Q: What does r2SCAN give for CoErSb (No. 216)?
A: The bulk elastic modulus is 89 GPa.

Q: What does r2SCAN+rVV10 give for MgGa2Se2Br2 (R-3m)?
A: The bulk elastic modulus is 27 GPa.

Q: What does r2SCAN+U give for LiCuO2 (R-3m)?
A: The bulk elastic modulus is 135 GPa.

Q: What does r2SCAN give for Bi2MgCs4 (No. 61)?
A: The bulk elastic modulus is 9 GPa.

Q: What does r2SCAN give for Sc5HfN5 (C2/m)?
A: The bulk elastic modulus is 193 GPa.

Task: estimate the r2SCAN result for HfAsTe (No. 71).
Answer: bulk elastic modulus 85 GPa

Task: estimate the r2SCAN+rVV10 result for Sn4PS2Cl (No. 5).
Answer: bulk elastic modulus 26 GPa

Q: What does r2SCAN give for BiLiSe2 (No. 227)?
A: The bulk elastic modulus is 40 GPa.

Task: estimate the r2SCAN+U result for Cu2BaO4 (No. 69).
Answer: bulk elastic modulus 68 GPa

Task: estimate the r2SCAN result for Zr6Sc21N26 (No. 166).
Answer: bulk elastic modulus 217 GPa

Q: What does r2SCAN+rVV10 give for GaAs5 (Pbam)?
A: The bulk elastic modulus is 33 GPa.

Q: What does r2SCAN give for In4S3 (Pnnm)?
A: The bulk elastic modulus is 30 GPa.